According to PBEsol, Ag4SiGeTe6 (space group Cm) has an energy of mixing from Ag2SiTe3 and Ag2GeTe3 in the Cmc21 structure of -0.174 meV/atom.